Simulation summary

* hafnium boride (HfB2) (space group P6/mmm), one C atom captured by the B monovacancy, C next to 3 B, including the vacancy's formation, C taken from diamond, removed B referred to the pure element: r2SCAN (remark: not checked against measurements) dissolution energy neglecting zero-point vibrations 2.07 eV
* tantalum carbide (Ta2C) (space group P-3m1), Bi dopant on a C site, rich limits set by the pure elements or spontaneous vacancies, ignoring other compounds: optB86b-vdW on r2SCAN geometries (remark: not checked against measurements) heat of solution of bulk bismuth at the Ta-rich limit 8.77 eV, heat of solution of bulk bismuth at the C-rich limit 10.76 eV